- monoclinic Cs3TeI [P2_1/m, #11]: r2SCAN+rVV10 formation energy -1.42 eV/atom
- NaBa2H5 [Cccm]: HSE06 computed band gap 3.94 eV
- trigonal magnesium tantalate (MgTa2O6) [P-31m, #162]: r2SCAN formation energy -3.05 eV/atom
- rhombohedral LaInI [R-3m, #166]: r2SCAN+rVV10 formation energy -1.21 eV/atom
- PON [P2221]: r2SCAN volume 12.6 Å³/atom
- PrNi4In [F-43m]: r2SCAN density 9.09 g/cm³, energy above competing phases 31 meV/atom, states at Fermi level 0.58 per eV per atom
- monoclinic KCu4AsS4 [P2_1, #4]: r2SCAN magnetic moment 0.00 μB/atom
- Ni3Si [Pm-3m], (111) surface, no spin: PBE work function 5.01 eV